[ωB97X-D3(BJ)] gas-phase abstraction Co(EtCp)2 + CH3 → Co(cyclo[C(CH2CH2)CHCHCHCH])(EtCp) + CH4 (remark: a species has a lower, rearranged form): Hirshfeld charge on the Co in the first product = 0.11 e